Relaxed structures from a DFT study of Ag on Zn's site next to Na on Zn's site in ZnO (P63mc)

They can include metastable forms, forms that only their symmetry keeps from distorting, and reference structures, such as a clean host or a free molecule. Many lattices were held, and may come from another functional. Learned potentials proposed many of the starting structures, and made any amorphous part.

A supercell with the defect (1 Ag, 1 Na, 36 O and 34 Zn atoms, charge -1, net moment 1 μB), relaxed in r2SCAN:
72
Lattice="1.6177 -8.4059 -5.2115 -1.6177 8.4059 -5.2115 9.7063 0 -5.2115" pbc="T T T"
O 8.107 -0.924 -13.658
Zn 9.712 -1.874 -13.021
Zn 8.116 0.932 -13.009
O 8.105 -4.686 -11.054
O 6.499 -1.822 -11.059
O 6.483 3.723 -11.07
O 9.701 -1.876 -11.047
O 4.874 0.913 -11.018
O 8.075 0.942 -11.039
O 8.078 6.528 -11.044
Zn 6.492 -3.707 -10.457
Zn 9.704 -3.736 -10.418
Zn 4.86 -0.955 -10.408
Zn 1.594 -0.941 -10.391
Zn 8.108 -0.917 -10.402
Zn 3.233 1.828 -10.432
Zn 6.465 1.873 -10.411
Zn 4.875 4.673 -10.446
Zn 8.079 4.665 -10.414
O 9.713 -3.763 -8.451
O 3.107 -3.656 -8.536
O 6.598 -3.672 -8.532
O 1.563 4.699 -8.462
O 4.923 4.678 -8.468
O 8.102 -6.568 -8.424
O 1.596 -0.906 -8.427
O 4.852 -0.936 -8.438
O 8.099 -0.907 -8.432
O 3.238 1.84 -8.432
O 0.004 1.878 -8.436
O 6.468 1.858 -8.442
O 8.064 4.674 -8.446
Zn 3.238 3.762 -8.027
Zn 6.548 -7.583 -7.779
Na 4.848 -4.704 -7.751
Zn 8.077 -4.682 -7.839
Zn 1.62 -4.648 -7.839
Zn 3.221 -1.869 -7.835
Zn 6.476 -1.88 -7.839
Zn 9.667 -1.914 -7.81
Zn 4.844 0.928 -7.788
Zn 8.074 0.943 -7.789
Zn 1.625 0.952 -7.777
Zn 0.001 3.737 -7.808
Zn 6.479 3.714 -7.808
Zn 4.896 6.509 -7.812
Zn 1.61 6.552 -7.828
O 3.237 3.996 -6.077
O 1.607 -4.663 -5.858
O 3.229 -1.851 -5.852
O 6.486 -1.872 -5.859
O 1.6 6.6 -5.857
O 3.204 -7.487 -5.803
O 1.509 0.905 -5.836
O 4.963 0.888 -5.849
O 8.117 0.936 -5.82
O -0.015 3.739 -5.841
O 4.849 -4.68 -5.573
Zn 1.602 4.716 -5.252
Zn 1.623 -6.51 -5.193
Zn 3.214 -3.717 -5.227
Zn 1.618 -0.924 -5.205
Zn 4.857 -0.941 -5.22
Zn 8.082 -0.932 -5.209
Zn -0.026 1.887 -5.184
Zn 6.495 1.865 -5.189
Ag 3.237 2.165 -5.028
O 1.568 -1.002 -3.238
O 4.891 -1.02 -3.249
O -0.015 1.87 -3.209
O 3.234 1.539 -3.071
Zn 1.53 0.84 -2.563

A supercell with the defect (1 Ag, 1 Na, 36 O and 34 Zn atoms, charge -1, net moment 1 μB), relaxed in HSE06:
72
Lattice="1.6177 -8.4059 -5.2115 -1.6177 8.4059 -5.2115 9.7063 0 -5.2115" pbc="T T T"
O 8.106 -0.924 -13.659
Zn 9.713 -1.873 -13.025
Zn 8.113 0.933 -13.013
O 8.106 -4.684 -11.054
O 6.497 -1.813 -11.06
O 6.481 3.726 -11.066
O 9.701 -1.877 -11.05
O 4.865 0.92 -11.02
O 8.072 0.944 -11.041
O 8.083 6.532 -11.044
Zn 6.496 -3.696 -10.458
Zn 9.705 -3.736 -10.419
Zn 1.6 -0.934 -10.395
Zn 4.859 -0.949 -10.407
Zn 8.11 -0.915 -10.406
Zn 3.232 1.838 -10.412
Zn 6.462 1.875 -10.414
Zn 4.871 4.671 -10.438
Zn 8.08 4.669 -10.417
O 3.106 -3.66 -8.536
O 6.596 -3.676 -8.531
O 1.566 4.697 -8.455
O 4.917 4.677 -8.46
O 8.098 -6.565 -8.421
O 9.712 -3.761 -8.45
O 1.599 -0.906 -8.429
O 4.853 -0.936 -8.437
O 8.099 -0.909 -8.434
O 3.235 1.841 -8.417
O 0.001 1.877 -8.44
O 6.466 1.859 -8.443
O 8.063 4.673 -8.447
Zn 3.236 3.765 -7.999
Zn 6.548 -7.584 -7.778
Na 4.844 -4.711 -7.755
Zn 8.077 -4.678 -7.837
Zn 1.617 -4.647 -7.838
Zn 3.223 -1.873 -7.837
Zn 6.477 -1.885 -7.841
Zn 9.67 -1.912 -7.811
Zn 1.618 0.95 -7.776
Zn 4.847 0.927 -7.786
Zn 8.072 0.941 -7.794
Zn -0.001 3.736 -7.81
Zn 6.478 3.714 -7.809
Zn 4.895 6.512 -7.813
Zn 1.612 6.552 -7.828
O 3.238 3.975 -6.046
O 1.61 -4.662 -5.855
O 3.232 -1.852 -5.851
O 6.491 -1.876 -5.858
O 1.603 6.605 -5.858
O 3.212 -7.479 -5.81
O 1.504 0.907 -5.829
O 4.968 0.89 -5.841
O 8.117 0.936 -5.823
O -0.017 3.741 -5.843
O 4.848 -4.679 -5.579
Zn 1.6 4.723 -5.253
Zn 1.625 -6.511 -5.199
Zn 3.219 -3.717 -5.221
Zn 1.618 -0.928 -5.207
Zn 4.863 -0.946 -5.222
Zn 8.084 -0.932 -5.212
Zn -0.032 1.891 -5.185
Zn 6.5 1.869 -5.187
Ag 3.238 2.119 -5.049
O 1.57 -1.001 -3.237
O 4.891 -1.017 -3.248
O -0.017 1.871 -3.208
O 3.234 1.529 -3.112
Zn 1.529 0.84 -2.567

A supercell with the defect (1 Ag, 1 Na, 36 O and 34 Zn atoms, charge -1, net moment 1 μB), relaxed in PBEsol:
72
Lattice="1.6177 -8.4059 -5.2115 -1.6177 8.4059 -5.2115 9.7063 0 -5.2115" pbc="T T T"
O 8.105 -0.924 -13.659
Zn 9.712 -1.874 -13.023
Zn 8.116 0.932 -13.01
O 8.107 -4.688 -11.053
O 6.496 -1.827 -11.057
O 6.482 3.723 -11.07
O 9.702 -1.877 -11.05
O 4.873 0.913 -11.017
O 8.076 0.939 -11.04
O 8.078 6.529 -11.046
Zn 6.492 -3.713 -10.453
Zn 9.706 -3.737 -10.419
Zn 4.859 -0.955 -10.406
Zn 1.596 -0.941 -10.395
Zn 8.108 -0.921 -10.404
Zn 3.234 1.829 -10.429
Zn 6.467 1.872 -10.411
Zn 4.879 4.675 -10.439
Zn 8.08 4.665 -10.415
O 9.715 -3.762 -8.452
O 6.609 -3.664 -8.532
O 3.094 -3.648 -8.538
O 1.563 4.699 -8.458
O 4.922 4.678 -8.463
O 8.1 -6.568 -8.421
O 1.593 -0.903 -8.432
O 4.851 -0.937 -8.437
O 8.101 -0.905 -8.435
O 3.238 1.838 -8.43
O 0.003 1.877 -8.44
O 6.467 1.857 -8.443
O 8.06 4.674 -8.448
Zn 3.237 3.76 -8.029
Zn 6.543 -7.583 -7.779
Zn 8.081 -4.682 -7.839
Zn 1.614 -4.649 -7.84
Zn 3.217 -1.865 -7.836
Zn 6.479 -1.876 -7.839
Zn 9.667 -1.913 -7.811
Zn 4.844 0.928 -7.786
Zn 8.075 0.944 -7.79
Zn 1.624 0.952 -7.778
Zn 0.001 3.735 -7.807
Zn 6.479 3.711 -7.806
Zn 4.896 6.511 -7.81
Zn 1.61 6.552 -7.826
Na 4.845 -4.699 -7.747
O 3.237 3.99 -6.077
O 1.61 -4.664 -5.86
O 3.23 -1.851 -5.853
O 6.485 -1.872 -5.859
O 1.602 6.594 -5.855
O 3.207 -7.485 -5.806
O 1.514 0.905 -5.839
O 4.96 0.888 -5.849
O 8.115 0.936 -5.821
O -0.017 3.736 -5.842
O 4.851 -4.677 -5.557
Zn 1.623 -6.512 -5.196
Zn 3.213 -3.715 -5.222
Zn 1.618 -0.922 -5.206
Zn 4.857 -0.94 -5.219
Zn 8.082 -0.931 -5.21
Zn -0.021 1.883 -5.186
Zn 6.49 1.863 -5.185
Zn 1.603 4.708 -5.249
Ag 3.238 2.174 -5.028
O 1.569 -1.003 -3.239
O 4.89 -1.021 -3.249
O -0.015 1.87 -3.21
O 3.235 1.536 -3.081
Zn 1.535 0.842 -2.567

A supercell with the defect (1 Ag, 1 Na, 36 O and 34 Zn atoms, charge -1, net moment 1 μB), relaxed in RPBE:
72
Lattice="1.6177 -8.4059 -5.2115 -1.6177 8.4059 -5.2115 9.7063 0 -5.2115" pbc="T T T"
O 8.107 -0.926 -13.655
Zn 9.714 -1.876 -13.02
Zn 8.12 0.931 -13.008
O 6.485 3.72 -11.077
O 8.104 -4.684 -11.049
O 9.711 -1.871 -11.046
O 6.503 -1.825 -11.049
O 4.881 0.911 -11.023
O 8.084 0.943 -11.036
O 8.073 6.528 -11.042
Zn 6.482 -3.716 -10.454
Zn 4.884 4.682 -10.457
Zn 9.706 -3.733 -10.42
Zn 4.862 -0.955 -10.404
Zn 1.589 -0.94 -10.389
Zn 8.116 -0.917 -10.4
Zn 3.234 1.815 -10.448
Zn 6.469 1.873 -10.407
Zn 8.079 4.663 -10.413
O 9.704 -3.771 -8.452
O 3.136 -3.674 -8.534
O 6.565 -3.691 -8.523
O 1.55 4.704 -8.469
O 4.937 4.679 -8.478
O 8.104 -6.573 -8.423
O 1.598 -0.905 -8.423
O 4.851 -0.931 -8.434
O 8.095 -0.913 -8.429
O 3.239 1.831 -8.446
O 0.01 1.874 -8.433
O 6.462 1.853 -8.438
O 8.07 4.671 -8.445
Zn 3.237 3.76 -8.085
Zn 6.55 -7.59 -7.787
Zn 1.629 -4.652 -7.849
Zn 8.065 -4.689 -7.846
Zn 3.224 -1.877 -7.846
Zn 6.47 -1.888 -7.846
Zn 9.663 -1.922 -7.808
Zn 4.836 0.931 -7.774
Zn 8.071 0.939 -7.786
Zn 1.634 0.954 -7.768
Zn -0.002 3.735 -7.805
Zn 6.483 3.708 -7.803
Zn 4.9 6.503 -7.804
Zn 1.608 6.553 -7.821
Na 4.842 -4.716 -7.71
O 3.24 4.01 -6.127
O 1.605 -4.666 -5.868
O 6.478 -1.862 -5.865
O 3.23 -1.849 -5.863
O 3.198 -7.487 -5.809
O 1.547 0.924 -5.824
O 4.926 0.906 -5.832
O 8.11 0.938 -5.815
O -0.011 3.742 -5.838
O 1.599 6.6 -5.849
O 4.849 -4.678 -5.549
Zn 1.617 4.707 -5.254
Zn 1.62 -6.508 -5.191
Zn 3.204 -3.71 -5.236
Zn 1.629 -0.912 -5.206
Zn 4.849 -0.933 -5.22
Zn 8.077 -0.931 -5.207
Zn -0.011 1.886 -5.188
Zn 6.482 1.863 -5.188
Ag 3.24 2.237 -4.997
O 1.564 -1.008 -3.239
O 4.891 -1.031 -3.249
O -0.021 1.867 -3.211
O 3.234 1.552 -3.057
Zn 1.525 0.838 -2.572
